When AlH3F(a) → AlH2F(a) + H(a) on the Ru(0001) facet is calculated with optB88-vdW//rev-vdW-DF2 (remark: the same calculation in rev-vdW-DF2 missed its lab check), the reaction barrier measured from the adsorbed reactant is 0.10 eV.
When MoO(C2H5)Cl3(a) → MoO(C2H4)Cl3(a) + H(a) on the Mo(110) facet is calculated with RPBE//rev-vdW-DF2 (remark: only an estimate, as no saddle converged), the reaction barrier measured from the adsorbed reactant is 0.29 eV.